| formula | symmetry | system | functional | remark | substitution energy E_sub [eV] |
|---|---|---|---|---|---|
| ordered W0.5Mo0.5SSe | P-6m2, hexagonal | substitutional antimony impurity at the tungsten site (Sb_W), on 1 of 4 sublattice sites | LDA | doubtful: it includes the strain energy of another functional's geometry | 5.00 |
| ordered Ge0.5SiSn0.5C | P3m1, trigonal | substitutional boron impurity at the germanium site (B_Ge), on 1 of 4 sublattice sites | LDA | doubtful: it includes the strain energy of another functional's geometry | -1.25 |
| ordered W0.5Mo0.5Se2 | P-6m2, hexagonal | substitutional antimony impurity at the molybdenum site (Sb_Mo), -1.6% biaxial strain in the (0001) plane, 1/4 doping | PET-OMat-S (machine-learned potential) | doubtful: it includes the strain energy of another functional's geometry | 5.01 |
| Hf3CN2 | P2/m, monoclinic | substitutional sulfur impurity at the nitrogen site (S_N) (site 2 of 3), on 1 of 8 sublattice sites | rSCAN | doubtful: it includes the strain energy of another functional's geometry | 2.85 |
| ZrSnSe4 | P2/m, monoclinic | substitutional tellurium impurity at the selenium site (Te_Se) (next to 2 Sn and 1 Zr), on 1 of 16 sublattice sites | LDA | doubtful: it includes the strain energy of another functional's geometry | 0.52 |
| NiAs-type TiAs | P6_3/mmc, hexagonal | substitutional iron impurity at the titanium site (Fe_Ti), -0.8% biaxial strain in the (0001) plane, 1/18 doping | PBEsol | - | 2.07 |
| rhombohedral NaNbO3 | R3c, rhombohedral | substitutional fluorine impurity at the oxygen site (F_O), on 1 of 18 sublattice sites | r²SCAN+D3(BJ)-ATM | doubtful: it includes the strain energy of another functional's geometry | -0.61 |
| Heusler TiAlRu2 | - | substitutional manganese impurity at the ruthenium site (Mn_Ru), on 1 of 16 sublattice sites | PBEsol | doubtful: the reference from which the result counts may be unsound | 0.56 |
| Au2S | Pn-3m, cubic | substitutional cadmium impurity at the gold site (Cd_Au), on 1 of 16 sublattice sites | PBEsol | doubtful: the cells may differ in a second way, such as a distortion that only some of them made, so their differences needn't come from the stated change | 0.30 |
| TiVGe4 | F222, orthorhombic | substitutional manganese impurity at the vanadium site (Mn_V), on 1 of 6 sublattice sites | r2SCAN | doubtful | 0.81 |
| AuBr | P42/ncm | Se substituting for Br, under +1.2% of biaxial strain in the (001) plane, 1 in 16 | r2SCAN | doubtful: it includes the strain energy of another functional's geometry | 1.01 |
| pyrite-type MgTe2 | Pa-3, cubic | substitutional iodine impurity at the tellurium site (I_Te), on 1 of 16 sublattice sites | PBEsol | doubtful: it includes the strain energy of another functional's geometry | -0.05 |
| ordered Si0.5Sn0.5 | P3m1, trigonal | substitutional phosphorus impurity at the silicon site (P_Si) (next to 1 Si and 3 Sn), on 1 of 12 sublattice sites | WC | doubtful: it includes the strain energy of another functional's geometry | 0.07 |
| La2PbS4 | I-42d | Au substituting for Pb, 1 in 4 | PBEsol | - | 2.55 |
| ThReB4 | Cmmm | Fe substituting for Re, 1 in 4 | r2SCAN | - | 0.35 |
| Ti4CN3 | R-3m, rhombohedral | substitutional chlorine impurity at the carbon site (Cl_C), on 1 of 4 sublattice sites | r2SCAN | - | 2.15 |